Computed values

r2SCAN+rVV10 run on (100)-oriented β-ZrF4 surface, 1.54 nm² cell finished: vacuum-referenced valence-band maximum (VBM) of the slab = -10.82 eV, vacuum-aligned CBM energy of the slab = -5.26 eV
r2SCAN+rVV10//rev-vdW-DF2 run on *CHCCHO → *CHCCO + *H over Cu(111) (remark: not checked against measurements) finished: ΔEr (each adsorbed species calculated separately) = 0.33 eV
LAK on r2SCAN geometries run on amorphous In-Ga-Zn oxide (In:Ga:Zn = 2:2:1), O atom (bonded to 2 In and 1 Zn; 2.12 Å from the defect) at interstitial H (charge +1; as a hydroxyl; nearest metals Ga at 2.5 Å, Zn at 2.6 Å, In at 2.8 Å, In at 2.8 Å and In at 3.0 Å) (remark: such values missed their lab check; a learned potential made the glass) finished: nuclear quadrupole coupling constant C_Q of ¹⁷O = 3.96 MHz
rev-vdW-DF2 on r2SCAN+rVV10 geometries run on SiCO glass without hydrogen (carbon content 9 at.%, represented by Si42C10O64), one Kr atom, at one cell's bottleneck, in a ring of 6 Si, 1 C and 5 O atoms, centred 1.8 Å from the nearest atom of the undisturbed glass, closest contact Kr to O 2.51 Å (remark: not checked against measurements; the glass is a bond-switching model) finished: ETS − E_gas for permeation (TS: highest point of the easiest path through the glass, gas: free-gas reference state) = 4.11 eV, diffusion barrier (highest point on the lowest-barrier path through the glass, relative to the lowest-energy site) = 4.46 eV
PBEsol on r2SCAN+rVV10 geometries run on N in place of O at the 180° domain wall on (110) in polar orthorhombic (Pca21) HfO2, with the tetragonal pattern reversed and the polar layers in register, charge -1, defect at (0.25, 0.75, 0.25) of the non-polar parent's cell, 3-fold O site, one defect per 73 Å² of wall, wall moving with oxygen crossing the cation plane (remark: not checked against measurements; depends on the cell's width) finished: barrier to domain-wall motion in the defect-free reference, same wall area = 0.276 eV
RPBE//rev-vdW-DF2 run on CH4 on CH3-precovered Rh(111) (7.9 CH3/nm²), 1.01 nm² cell (remark: the same calculation in rev-vdW-DF2 missed its lab check on clean surfaces; the search may have missed a lower arrangement of the layer) finished: E_ads (negative if bound) = 0.05 eV, adsorption energy relative to that on the clean surface (positive = destabilized) = -0.07 eV
r2SCAN run on amorphous InGaZnO4, O atom (bonded to 1 Ga and 3 Zn; 3.76 Å from the defect) at an O vacancy (charge 0; the missing O was bonded to 1 In, 1 Ga and 2 Zn; nearest metals Ga at 1.5 Å, Zn at 1.7 Å, In at 2.3 Å, Zn at 2.6 Å and Zn at 3.3 Å) (remark: such values missed their lab check; a learned potential made the glass) finished: nuclear quadrupole coupling constant C_Q of ¹⁷O = 2.26 MHz, η (EFG) = 0.57
r2SCAN run on 3C-SiC, silicon–carbon divacancy (V_Si–V_C), in its lowest form at each charge (remark: not checked against measurements) finished: ΔV_rel (q = -1, EF = EV) = -1.1 Å3, relaxation volume of the defect with charge -1, electron chemical potential at the CBM = -0.6 Å3, minimum dE_f/dε over defect orientations for biaxial tensile strain in the (001) plane, q = -1, EF at the VBM = -30 meV/%, maximum dE_f/dε over defect orientations for biaxial tensile strain in the (001) plane, q = -1, EF at the VBM = 46 meV/%, dE_f/dε for uniaxial stress ∥ [110] (ε > 0 in tension, q = -1, EF = E_VBM, min. over orientations) = -27 meV/%, strain coefficient of the formation energy (tension positive) for uniaxial loading along [110] with free lateral relaxation, most positive over orientations, charge -1, Fermi level at EV = 51 meV/%
rev-vdW-DF2 run on CHCHCHCHCH adsorbed on the Co(0001) surface finished: net QTAIM charge on the adsorbate = -1.10 e, adsorption-induced work function change at a coverage of one adsorbate per 0.85 nm² = -0.78 eV, harmonic ν_max of the adsorbate = 3010 1/cm
r2SCAN run on monoclinic Ga2O3, Au incorporated on the Ga sublattice (Au_Ga), charge +2, on the Ga site with 6 O at 1.94 to 2.07 Å, atom: Au with 6 O at 1.99 to 2.03 Å, part of the defect finished: Au Bader charge q (ground state) = 1.65 e
rev-vdW-DF2//r2SCAN+rVV10 run on solid ZrF4 in C2/c, etch reaction ZrF4(s) + CH3CN(g) → ZrF4(CH3CN)(g) (remark: only r2SCAN+rVV10 has a lab check's verdict) finished: net reaction energy per atom removed = 1.18 eV
r2SCAN-D4/SMD//B3LYP-D4 with no outer waters run on the aqueous conversion of [RuO2(OH)(H2O)2]⁺ (trigonal bipyramidal, singlet) to [RuO2(OH)(H2O)2]⁺ (trigonal bipyramidal, triplet) (remark: not checked against measurements; a closed shell was kept, though an open one is lower) finished: standard Gibbs free energy change at 25 °C = 1.0 kJ/mol
PBE0-D3(BJ) run on gaseous IrBr3 (remark: a ground state's spin is unsure) finished: dipole moment = 0.68 D, HOMO level = -7.28 eV, theoretical energy difference between the LUMO and the HOMO = 2.72 eV, zero-point vibrational correction = 6.2 kJ/mol, absolute entropy at 298 K (standard state) = 382 J/(mol K), harmonic IR peak position of the most intense band = 297 1/cm
HSE06-D3(BJ)//r2SCAN+rVV10 run on model native oxide of W: a-WO3, 4.1 OH nm⁻², reaction AcOH → OAc* + H* (by O-H scission; AcOH = acetic acid), 1.46 nm² cell (remark: not checked against measurements; one patch of a glass that a learned potential made) finished: energy change of reaction from isolated reactants to adsorbed products = -0.65 eV
r2SCAN+rVV10 run on a 4-atom Au cluster on Ir(111), unreacted with the surface (remark: this method missed its lab check; a larger cell may hold a lower, longer shape) finished: energy of the heaped or upright form less the flat-lying form = 0.35 eV
B3LYP-D4/C-PCM run on second TS of hydrolytic Ga–P bond scission by H2O in aqueous Ga(OH)2(H2O)-PH2 (a molecular model of GaP), 3 further explicit waters, in pure water, hydrolysis; at this point: Ga-P breaks finished: Ga–P_LG distance (LG: leaving group) = 2.914 Å, magnitude of the imaginary vibrational frequency = 82 1/cm
LAK on r2SCAN geometries run on indium gallium oxide (amorphous, 2 In per 1 Ga), In atom (bonded to 5 O; 3.10 Å from the defect) at interstitial H (charge +1; as a hydroxyl; nearest metals Ga at 2.5 Å, Ga at 2.6 Å, In at 2.7 Å, In at 2.8 Å and In at 2.9 Å) (remark: such values missed their lab check, which had only other elements; a learned potential made the glass) finished: C_Q(¹¹⁵In) = -292 MHz
scalar-relativistic r2SCAN run on free pair of neutral chlorine and argon atoms, lowest electronic state found finished: highest occupied molecular orbital energy at a separation of 2.8 Å = -8.17 eV, highest occupied molecular orbital energy at a separation of 3 Å = -8.27 eV
LDA run on wurtzite AlN doped with B (8.33% of all cation sites), with the dopants filling adjacent c-planes in sequence, stress-free, Al44B4N48 cell, single domain (remark: not checked against measurements) finished: elastic stiffness C11 = 394 GPa, elastic stiffness C12 = 141 GPa, elastic stiffness C13 = 117 GPa, elastic stiffness C33 = 385 GPa, elastic stiffness C44 = 119 GPa
collision-limit rate theory on ωB97M-V//ωB97X-D3(BJ) run on the gas-phase ligand exchange In(CH3)3 + Al(C2H5)3 → In(C2H5)(CH3)2 + Al(C2H5)2(CH3) (remark: not checked against measurements; no saddle was found, and the real rate may be far lower) finished: log10 of an upper limit on the rate constant (cm³ molecule⁻¹ s⁻¹) at 100 °C in the high-pressure limit = -9.6, log10 of an upper limit on the rate constant (cm³ molecule⁻¹ s⁻¹) at 200 °C in the high-pressure limit = -9.6, log10 of an upper limit on the rate constant (cm³ molecule⁻¹ s⁻¹) at 300 °C in the high-pressure limit = -9.5, log10 of an upper limit on the rate constant (cm³ molecule⁻¹ s⁻¹) at 400 °C in the high-pressure limit = -9.5
r2SCAN run on Si-substituted Al0.75Sc0.25N in the zinc blende structure, 6.25% of cation sites, charge-balanced by empty cation sites (2.08% of cation sites), stress-free, one quasi-random Al32Sc12Si3N48 cell (remark: not checked against measurements) finished: a-axis length = 4.487 Å
r2SCAN+rVV10 run on hydrogenated amorphous silicon carbonitride (SiCN:H) with 39% H (modelled as Si36N22C28H54), reaction Si-C + H2O → Si-OH + H-C of one molecule with one Si-C bond, at one 1.9 Å bond picked as typical, with the attacked Si bonded to 1 N and 3 C, and the leaving C to 1 H and 3 Si at angles of 104°, 110° and 121° to the bond, in the product (remark: the glass is a bond-switching model) finished: Si(attacked)–C(leaving) distance = 2.69 Å, d(Si–O) between the attacked atom and the O from the molecule = 1.69 Å, internuclear distance r from the transferred H to the O of the attacking molecule = 2.58 Å, C···H distance (leaving atom to transferred atom) = 1.11 Å
r2SCAN+rVV10 run on wurtzite-type AlN with magnesium substituted on 8.33% and hafnium on 8.33% of the cation sites, (0001) film at -3% biaxial strain, one quasi-random Al40Mg4Hf4N48 cell (remark: this method missed its lab check) finished: εxx^∞ (x ⊥ c) = 4.46, high-frequency relative permittivity ε∞ along c = 4.74
r2SCAN+rVV10 with HSE06 band edges run on ordered InAs0.25P0.75 in P-43m, interstitial W atom (W_i), an ordered alloy (remark: a lower state may be missing; a further charge may be stable) finished: lowest thermodynamically stable charge state = 0.00 e
transition-state theory with Eckart tunneling on r2SCAN-D4//ωB97X-D3(BJ) run on gas-phase protolysis MoH2Cp2 + CH3OH → MoH2(CH3O)Cp + CpH (remark: the same calculation in ωB97M-V missed its lab check on rates) finished: log₁₀ of the second-order rate constant (cm³ molecule⁻¹ s⁻¹) in the infinite-pressure limit at 100 °C = -32.9, log₁₀ of the second-order rate constant (cm³ molecule⁻¹ s⁻¹) in the infinite-pressure limit at 200 °C = -29.0, log₁₀ of the second-order rate constant (cm³ molecule⁻¹ s⁻¹) in the infinite-pressure limit at 300 °C = -26.4, log₁₀ of the second-order rate constant (cm³ molecule⁻¹ s⁻¹) in the infinite-pressure limit at 400 °C = -24.6
ωB97M-V//ωB97X-D3(BJ) run on the gas-phase dissociation RuF2(NH2)⁺ → RuF(NH2)⁺ + F (remark: not checked against measurements) finished: energy of dissociation at 0 K = 3.73 eV
r2SCAN run on an extra Ru atom in amorphous MoN, relaxed from the largest voids, mean over sites (remark: not checked against measurements; a learned potential made the glass) finished: formation energy in the Ru-rich limit (bulk Ru reference) = 0.94 eV
PBEsol on rescaled r2SCAN geometries (VASP) run on Si in Fd-3m, interstitial He at the extrinsic stacking fault on (111), charge 0, relative to its lowest site in the bulk (remark: not checked against measurements) finished: site energy at 0.4 Å from the fault center with 4 Si neighbors = 0.022 eV, site energy at 3.1 Å from the fault center with 6 Si neighbors = -0.298 eV
optB88-vdW//rev-vdW-DF2 run on reaction W((CH3)3CN)* → W(CH3C(CH2)(CH3)N)* + H* on Si-terminated tetragonal WSi2(112) (remark: the same calculation in rev-vdW-DF2 missed its lab check) finished: intrinsic activation energy of the surface step, from the adsorbed reactant = 1.97 eV
transition-state theory on ωB97M-V//r2SCAN+rVV10 run on methylated a-SiO2 slab modeling SiOCH, bearing 2.8 Si-CH3 groups and 1.4 OH groups per nm², diethyl disulfide adsorbed, 1.45 nm² cell (remark: not checked against measurements; one patch of a glass that a learned potential made; the slab may have a lower form) finished: Arrhenius activation energy of molecular desorption at 250 °C = 0.68 eV, 150 °C rate constant for desorption as the intact molecule, as log10(k/s⁻¹) = 8.9, 250 °C rate constant for desorption as the intact molecule, as log10(k/s⁻¹) = 10.5, 350 °C rate constant for desorption as the intact molecule, as log10(k/s⁻¹) = 11.5, 450 °C rate constant for desorption as the intact molecule, as log10(k/s⁻¹) = 12.3
PBEsol run on B2 LaMg, r2SCAN structure finished: G/A (ballistic) across (001) = 0.426 ×10¹⁵ S/m², G/A (ballistic) across (110) = 0.487 ×10¹⁵ S/m², G/A (ballistic) across (111) = 0.500 ×10¹⁵ S/m²
HSE06 on r2SCAN geometries (VASP) run on GaAs in F-43m, As vacancy at the extrinsic stacking fault on (111), charge +1 (remark: not checked against measurements; uncertain by about 0.005 eV from the potential step across the fault) finished: dopant segregation energy at the site closest to the fault plane, taken from the side of the polar fault with the lower dopant energy, negative values meaning segregation is favored = -0.035 eV, dopant segregation energy at the most favorable site near the fault, taken from the side of the polar fault with the lower dopant energy, negative values meaning segregation is favored = -0.041 eV